Calculated properties

At the PBEsol level, a neutral O vacancy (VO) in cubic perovskite SrTiO3 (35-atom host supercell, chemical potentials taken from the elemental phases) shows a formation energy E_f of 5.17 eV.

At the r2SCAN level, a neutral P antisite on the N site (PN) in Ga4NP3 (P-4m2) (32-atom host supercell, chemical potentials taken from the elemental phases) shows a formation energy E_f of -0.83 eV.

At the PET-OMat-S (machine-learned potential) level, a neutral Se antisite on the Mo site (SeMo) (site 2 of 2) in TaMo3Se8 (P-6m2) (36-atom host supercell, chemical potentials taken from the elemental phases) (remark: doubtful: it includes the strain energy of another functional's geometry) shows a formation energy E_f of 4.62 eV.

According to MACE-MPA-0 (machine-learned potential), a neutral Co antisite on the Nb site (CoNb) in ordered Ta0.5Nb0.5Co2 (F-43m) (24-atom host supercell, chemical potentials taken from the elemental phases) has a formation energy E_f of 0.52 eV.

According to LDA, neutral interstitial H (H_i) in MoSeTe (P-6m2) (24-atom host supercell, chemical potentials taken from the elemental phases) (remark: doubtful: it includes the strain energy of another functional's geometry) has a formation energy E_f of 0.72 eV.

At the PBE level, a neutral Se vacancy (VSe) in WNbS2Se2 (P-6m2) (24-atom host supercell, chemical potentials taken from the elemental phases) (remark: doubtful: it includes the strain energy of another functional's geometry) shows a formation energy E_f of 1.78 eV.

At the optB88-vdW level, a neutral Ga-on-Sb antisite in In2Ga2P3Sb (Cmm2) (32-atom cell, from the pure elements) (remark: doubtful: it includes the strain energy of another functional's geometry) shows a formation energy E_f of 0.90 eV.

At the PBE level, a neutral P vacancy (VP) (next to 3 Al and 1 Ga) in AlGa3N2P2 (P3m1) ((0001) biaxial strain ε = +2.4%, 32-atom cell, relative to the pure elements) (remark: doubtful: it includes the strain energy of another functional's geometry) shows a formation energy E_f of 2.44 eV.

At the SevenNet-l3i5+D3(BJ) (machine-learned potential) level, a neutral O vacancy (VO) (site 2 of 3) in thortveitite-type In2Si2O7 (33-atom host supercell, chemical potentials taken from the elemental phases) shows a formation energy E_f of 5.44 eV.

According to r2SCAN, a neutral Nb antisite on the Ti site (NbTi) (site 1 of 2) in HfNbTi2O8 (P1) (36-atom host supercell, chemical potentials taken from the elemental phases) (remark: doubtful: it includes the strain energy of another functional's geometry) has a formation energy E_f of 1.83 eV.

According to PBE, a neutral Sb vacancy (VSb) in AlSb (F-43m) (32-atom supercell, Sb-rich conditions) has a formation energy E_f of 3.72 eV.

At the rVV10 level, a neutral Se vacancy (VSe) (site 4 of 4) in Sn3PtSe8 (P-3m1) (36-atom host supercell, chemical potentials taken from the elemental phases) shows a formation energy E_f of 0.99 eV.

At the LDA level, a neutral O vacancy (VO) in monteponite (CdO) (32-atom supercell, Cd-rich conditions) (remark: doubtful: it includes the strain energy of another functional's geometry) shows a formation energy E_f of 0.77 eV.

At the r2SCAN level, a neutral In vacancy (site 2 of 2) in Sc4In3N7 (C2/m) (28-atom cell, from the pure elements) shows a formation energy E_f of 5.21 eV.

At the PET-OMat-S (machine-learned potential) level, a neutral Li antisite on the Ga site (LiGa) in Li2GaAlTe4 (I-4) (32-atom host supercell, chemical potentials taken from the elemental phases) shows a formation energy E_f of 1.06 eV.

According to r2SCAN, a neutral S vacancy (VS) (site 5 of 6) in MgHg2Zn3S6 (Cm) (24-atom host supercell, chemical potentials taken from the elemental phases) has a formation energy E_f of 1.87 eV.